{"compound": "bare Ge(100) p(2×2) surface with tilted dimers", "system": "surface Ge atom (bonded to 2 Ge, and to 2 O of the adsorbate; 0.7 Å below the adsorbate-free surface's top heavy atom; one of 2 alike) beside reacted O2 (split into 2 × O (on Ge)), adsorbate coverage of 0.78 per nm²", "method": "HSE06 ΔSCF on r2SCAN+rVV10 geometries", "remark": "a 3p hole stands in for the 3d one; other products may be lower", "core-level Ge 3d5/2 binding energy (from the vacuum level of the adsorbate-free surface, calibrated to one measured line) [eV]": 34.65, "core-level Ge 3d5/2 binding-energy shift (relative to the substrate's own line) [eV]": 0.83}
{"compound": "180° domain wall on the (11-20) plane in wurtzite Ga0.875Sc0.125N", "system": "armchair inversion domain boundary, single random configuration of 240 sites", "method": "r2SCAN+rVV10", "lattice constant a (of a single domain) [Å]": 3.220, "lattice constant c (of a single domain) [Å]": 5.195}
{"compound": "Al5W", "space_group": "P6322, #182", "system": "W_i defect", "method": "RPBE + transition-state theory with r2SCAN vibrations", "remark": "the same calculation in r2SCAN missed its lab check on diffusion in compounds; its lowest form is W on Al's site plus Al interstitial; a lower path may exist; may depend on the cell's size", "log10 of the defect's own diffusion coefficient in cm²/s at 300 °C (in the basal plane)": -11.3}
{"compound": "hydroxylated m-ZrO2(-111) with 4.5 bridging OH/nm²", "system": "reaction [C2H3O2]* + MoO2Cl2 → Cl* + [C2H3O2]MoO2Cl* at a full inhibitor layer of acetic acid (bound by AcOH + OH* → C2H3O2* + H2O; 4.5 per nm²), less one molecule per cell,, surface cell area 1.33 nm²", "method": "r2SCAN+rVV10", "remark": "not checked against measurements; from a constrained structure, not a true saddle; the constraint may raise the top", "transition-state energy (relative to the separated reactants) [eV]": -0.26, "activation barrier (from the adsorbed state) [eV]": 1.88}
{"compound": "Ba-doped polar orthorhombic Hf0.25Zr0.75O2 (Pca2₁) with Ba on 6.25% of cation sites and charge-compensating vacancies on 3.12% of O sites", "system": "zero stress, one Zr23Hf7Ba2O62 special quasirandom structure (SQS)", "method": "r²SCAN", "mean static permittivity (at fixed strain)": 25.8, "static permittivity along the long axis a (at fixed strain)": 23.1, "static permittivity along b (at fixed strain)": 25.8, "static permittivity along the polar axis c (at fixed strain)": 28.5}
{"compound": "gaseous InF2Cl", "system": "name: chlorodifluoroindium", "method": "binary-encounter-Bethe (BEB) theory on Hartree-Fock orbitals with an ωB97M-V threshold", "remark": "not checked against measurements", "electron-impact ionization rate coefficient (Maxwellian electrons, kT = 2 eV) [m³/s]": 5.1e-17, "electron-impact ionization rate coefficient (Maxwellian electrons, kT = 3 eV) [m³/s]": 6.6e-16, "electron-impact ionization rate coefficient (Maxwellian electrons, kT = 5 eV) [m³/s]": 6e-15, "electron-impact ionization rate coefficient (Maxwellian electrons, kT = 10 eV) [m³/s]": 4e-14}
{"compound": "the reaction Mo((CH3)3CN)(NH3)* → Mo((CH3)3CNH)(NH2)* on Mo/N-terminated β-Mo2N(001)", "method": "harmonic transition-state theory on RPBE//rev-vdW-DF2", "log10 of the forward rate constant in s⁻¹ (200 °C)": 0.4, "log10 of the forward rate constant in s⁻¹ (300 °C)": 2.5, "log10 of the forward rate constant in s⁻¹ (400 °C)": 4.0}
{"compound": "clean Si(100)-p(2×2) (buckled dimers) + 0.8 HCl/nm²", "system": "recoil ejection of SiCl from the surface, outward momentum normal to the surface imparted to the entire SiCl moiety, attached via 3 Si–Si bonds with its Si lying 1.94 Å beneath the topmost atom, 1.18 nm² simulation cell, 0 K", "method": "r2SCAN molecular dynamics", "remark": "not checked against measurements", "outward kinetic energy left to the SiCl once it has escaped (estimated after a recoil of 9.184 eV) [eV]": 0.03}
{"compound": "HfO2 (amorphous, 6.7 surface OH per nm²)", "system": "surface Hf atom (bonded to 6 O, and to Cl of the adsorbate; 3.1 Å below the adsorbate-free surface's top heavy atom) beside intact adsorbed SiCl4, adsorbate coverage of 0.84 per nm²", "method": "PBEsol ΔSCF on r2SCAN+rVV10 geometries", "remark": "its lab check passed, but had no case like this; one small patch, and a learned potential made the glass; its calibration, in a metal, may not carry over; at best metastable, as a reacted form is lower; less sure for a transition metal in a compound", "core-level Hf 4f7/2 binding energy (from the vacuum level of the adsorbate-free surface, calibrated to one measured line) [eV]": 20.69}
{"compound": "amorphous SiO2 on rutile SnO2(101)", "system": "O atom (bonded to 2 Si at 1.63 to 1.65 Å with an angle of 146°; 0.3 Å into the amorphous SiO2 from the interface) in a stack", "method": "PBEsol ΔSCF on HSE06 geometries", "remark": "atoms' shifts narrowly missed their lab check; one small model of the interface; includes this model's interface dipole", "core-level O 1s binding-energy shift (relative to the mean line inside the rutile SnO2) [eV]": 1.31, "initial-state part of the O 1s shift (relative to the mean line inside the rutile SnO2) [eV]": 0.07, "final-state (screening) part of the O 1s shift (relative to the mean line inside the rutile SnO2) [eV]": 1.24}
{"compound": "amorphous In-Zn oxide (In:Zn = 2:1)", "system": "O atom (of those within 4 Å) whose 1s level changes most at an O vacancy (charge +2)", "method": "LAK on r2SCAN geometries", "remark": "such values missed their lab check; a learned potential made the glass; some sites include a lasting rearrangement of the glass", "size of the quadrupole coupling C_Q of ¹⁷O (mean over 8 sites) [MHz]": 2.41, "size of the quadrupole coupling C_Q of ¹⁷O (lowest of 8 sites) [MHz]": 1.36, "size of the quadrupole coupling C_Q of ¹⁷O (highest of 8 sites) [MHz]": 4.67, "scatter (1σ) of the size of the quadrupole coupling C_Q of ¹⁷O (over 8 sites) [MHz]": 1.06, "size of the quadrupole coupling C_Q of ¹⁷O (mean over the 3 sites where it's bonded to 3 In and 1 Zn) [MHz]": 1.91, "size of the quadrupole coupling C_Q of ¹⁷O (mean over the 3 sites where it's bonded to 4 In) [MHz]": 2.21}
{"compound": "wurtzite BeO", "space_group": "P63mc", "system": "Zr on Be's site", "method": "DD-RSH-CAM", "remark": "less sure for a partly filled d or f shell; the host's gap may be too wide", "transition level above valence band (+2/+1) [eV]": 6.38, "transition level below conduction band (+2/+1) [eV]": 5.30, "transition level above valence band (+1/0) [eV]": 7.75, "transition level below conduction band (+1/0) [eV]": 3.92, "transition level above valence band (-2/-4) [eV]": 10.04, "transition level below conduction band (-2/-4) [eV]": 1.63}